{"compound": "NiSi2(111)/GaAs(110)", "method": "r²SCAN+rVV10 with HSE06 band edges", "remark": "this method failed a lab check: a barrier's change between two metals on one substrate", "electron barrier [eV]": 0.657, "hole barrier [eV]": 0.649}
{"compound": "RuB2(001)/Si2CN4(100)", "method": "r²SCAN+rVV10 with HSE06 band edges", "remark": "this method failed a lab check: a barrier's change between two metals on one substrate", "electron barrier [eV]": 3.61, "hole barrier [eV]": 2.16}
{"compound": "MoO3(100) on Ba3In2O6(001)", "method": "r²SCAN+rVV10", "work of separation [J/m²]": 0.490, "shortest distance across [Å]": 2.76, "interface dipole [eV]": 2.60}
{"compound": "Zr2Si(001) on MgO(100)", "method": "r²SCAN+rVV10", "remark": "this method failed a lab check: work of separation", "work of separation [J/m²]": 1.50}